## 2-fold supercell of a Σ3(112) molybdenum grain boundary containing a monovacancy at the most compressed site
LDA (SIESTA, on a learned potential's structure, basis: double-ζ polarised, mesh ang: 28, reach ang: 12, transmission mesh ang: 130) results
specific GB resistivity γ: 0.831 fΩ m²

## a (11-22) grain boundary in Ru with its roomy atom taken out and its tight atom taken out
LDA (CP2K, on a learned potential's structure) results
specific GB resistivity γ: 0.621 fΩ m²

## Σ3(111) GB in Mo with O segregated to the small-volume substitutional site
LDA (CP2K, on a learned potential's structure, transmission mesh ang: 130) results
specific GB resistivity γ: 1.031 fΩ m²

## Σ9(114) coincidence-site-lattice boundary in molybdenum hosting carbon in interstitial cavity no. 1
r2SCAN (CP2K, on a learned potential's structure, mesh ang: 28, transmission mesh ang: 130) results
specific GB resistivity γ: 1.024 fΩ m²

## Rh Σ9(221) grain boundary with B, O and S at interstitial sites 1, 2 and 3 respectively
r2SCAN (our DFT code, on a learned potential's structure, mesh ang: 28, transmission mesh ang: 130) results
specific GB resistivity γ: 0.859 fΩ m²

## a (10-12) grain boundary in Ru with C in hole 1 and O for its roomy atom
r2SCAN (our DFT code, on a learned potential's structure) results
specific GB resistivity γ: 0.995 fΩ m²

## Rh Σ11(113) with B_i at GB site 1
r2SCAN (CP2K, on a learned potential's structure, mesh ang: 40, transmission mesh ang: 220) results
specific GB resistivity γ: 0.348 fΩ m²

## Cu Σ5(210) GB model 2 with C_i at site 1, O_i at sites 2 and 3, and C_Cu at the loose site
r2SCAN (our DFT code, on a learned potential's structure) results
specific GB resistivity γ: 2.062 fΩ m²

## (10-13) grain boundary in Ru with interstitial C at site 1
LDA (CP2K, on a learned potential's structure, grid ry: 600, mesh ang: 28, transmission mesh ang: 130) results
specific GB resistivity γ: 0.377 fΩ m²

## Cu Σ5(210) grain boundary
r2SCAN (CP2K, on a learned potential's structure, mesh ang: 28, transmission mesh ang: 130) results
specific GB resistivity γ: 0.144 fΩ m²

## a Σ9(114) grain boundary in Cu with C in hole 1 and C for its roomy atom
r2SCAN (our DFT code, on a learned potential's structure) results
specific GB resistivity γ: 0.761 fΩ m²

## Ru (11-22) GB with S segregated to interstitial site 1 and O to interstitial site 3
r2SCAN (our DFT code, on a learned potential's structure, cutoff ev: 500, mesh ang: 28, transmission mesh ang: 130) results
specific GB resistivity γ: 0.832 fΩ m²

## a (10-13) grain boundary in Ru with O in hole 1 and O for its tight atom
r2SCAN (our DFT code, on a learned potential's structure) results
specific GB resistivity γ: 0.664 fΩ m²

## Mo Σ7(123) GB with O and C interstitials at sites 1 and 3 respectively
LDA (CP2K, on a learned potential's structure) results
specific GB resistivity γ: 1.586 fΩ m²

## (110) twist grain boundary (Σ = 3) of Cu with a solute O atom in place of the tight-site Cu atom
r2SCAN (our DFT code, on a learned potential's structure) results
specific GB resistivity γ: 0.586 fΩ m²

## a (10-14) grain boundary in Ru with N in hole 1 and O in hole 3
LDA (CP2K, on a learned potential's structure) results
specific GB resistivity γ: 0.723 fΩ m²

## a Σ5(310) grain boundary in Mo with S in hole 3, in a 2-fold cell
LDA (CP2K, on a learned potential's structure) results
specific GB resistivity γ: 0.882 fΩ m²

## Σ = 9 (114) CSL boundary in molybdenum containing S in interstitial void 1, C in interstitial void 3 and C in place of the tightly packed host atom
LDA (SIESTA, on a learned potential's structure, single-ζ) results
specific GB resistivity γ: 2.162 fΩ m²

## W Σ13(510) GB with interstitial B (site 1) and substitutional P (expanded site)
LDA (CP2K, on a learned potential's structure) results
specific GB resistivity γ: 1.025 fΩ m²

## Σ17(410) copper grain boundary with sulfur replacing the host atom at the roomy site
r2SCAN (CP2K, on a learned potential's structure) results
specific GB resistivity γ: 0.752 fΩ m²

## a Σ3(111) grain boundary in W with Cl in hole 1
r2SCAN (CP2K, on a learned potential's structure, mesh ang: 28, transmission mesh ang: 130) results
specific GB resistivity γ: 1.672 fΩ m²

## Rh Σ19(331) grain boundary co-doped with Si and B in interstitial positions 2 and 3 respectively, plus B on the roomy Rh site and Si on the tight Rh site (2-fold cell)
LDA (CP2K, on a learned potential's structure, grid ry: 600, mesh ang: 28, transmission mesh ang: 130) results
specific GB resistivity γ: 0.941 fΩ m²

## Ir Σ5(210) GB with N inserted into cavity 1
LDA (CP2K, on a learned potential's structure) results
specific GB resistivity γ: 0.996 fΩ m²

## W Σ5(310) GB with F inserted into cavity 2
r2SCAN (CP2K, on a learned potential's structure, mesh ang: 28, transmission mesh ang: 130) results
specific GB resistivity γ: 1.525 fΩ m²

## Σ9(114) grain boundary in Mo with O in hole 1 and C in hole 3 and S for its tight atom
r2SCAN (CP2K, on a learned potential's structure, mesh ang: 28, transmission mesh ang: 130) results
specific GB resistivity γ: 1.594 fΩ m²

## a Σ9(221) grain boundary in Co with S in hole 1 and F for its tight atom, in a 2-fold cell
r2SCAN (our DFT code) results
specific GB resistivity γ: 1.081 fΩ m²

## Co Σ11(113) with C_i at GB site 1
r2SCAN (our DFT code, mesh ang: 32, transmission mesh ang: 130) results
specific GB resistivity γ: 0.701 fΩ m²